DFT-r2SCAN gives HfZr₁₂In₃ in #123 a cell volume per atom of 22.6 Å^3/atom.
DFT-r2SCAN gives CoAsP in Pmn21 a cell volume per atom of 14.1 Å^3/atom.
DFT-r2SCAN gives LaNi₄P₁₂ in #204 a cell volume per atom of 14.6 Å^3/atom.
DFT-r2SCAN predicts that Sr₂HgF₆ in #71 has a cell volume per atom of 15.5 Å^3/atom.